HSE06 run on monoclinic HfO2 in P21/c, In on Hf's site next to Ta on Hf's site, charge -1, spin 1/2, about C1 symmetry, nucleus: Ta with 7 O at 2.01 to 2.23 Å, part of the defect and with the most spin (remark: transition-metal guests' couplings missed their lab check; the orbital term is left out, and may be large; the isotropic part lacks core polarization; in a test radical the isotropic part was over 25% off the all-electron value) finished: dipolar hyperfine coupling constant of ¹⁸¹Ta (T in A∥ = a_iso + 2T) = 79.4 MHz
r2SCAN on HSE06 geometries run on alpha-Al2O3 in R-3c, interstitial Ta, charge -1, spin 1, about C1 symmetry, nucleus: Ta with 5 O at 2.14 to 2.23 Å and 2 Al at 2.34 Å, part of the defect and with the most spin (remark: transition-metal guests' couplings missed their lab check; this charge is never the stable one; the ground state is unsure; the orbital term is left out, and may be large; the isotropic part lacks core polarization; in a test radical the isotropic part was over 25% off the all-electron value) finished: dipolar hyperfine coupling constant of ¹⁸¹Ta (T in A∥ = a_iso + 2T) = -6.71 MHz
DD-PBE0 on HSE06 geometries run on baddeleyite (ZrO2), N-Ta pair (NO–TaZr), charge -1, spin 1/2, on the O site with 4 Zr at a mean 2.21 Å, about C1 symmetry, nucleus: Ta with 6 O at 2.06 to 2.26 Å and 1 N at 2.11 Å, part of the defect and with the most spin (remark: transition-metal guests' couplings missed their lab check; the orbital term is left out, and may be large; the isotropic part lacks core polarization) finished: dipolar hyperfine coupling constant of ¹⁸¹Ta (T in A∥ = a_iso + 2T) = 67.2 MHz